Calculated properties

| crystal | system | functional | remark | 200 °C forward rate constant, log10(k/s⁻¹) | 300 °C forward rate constant, log10(k/s⁻¹) | 400 °C forward rate constant, log10(k/s⁻¹) | log10(k_rev/s⁻¹) at 300 °C, per site at unit coverages | log10 of the reactive sticking probability at 300 °C, assuming no blocking by the layer |
|---|---|---|---|---|---|---|---|---|
| *HCOOH → *CHOH + *O on CH2CHCH2*-precovered Rh(111), 3.0 CH2CHCH2* nm⁻² | 1.01 nm² of surface per periodic cell | harmonic transition-state theory on r2SCAN+rVV10//rev-vdW-DF2 | the same calculation in rev-vdW-DF2 missed its lab check on clean surfaces' barriers; the slab's lower magnetic state isn't used | 3.7 | 5.2 | 6.3 | 5.6 | -5.3 |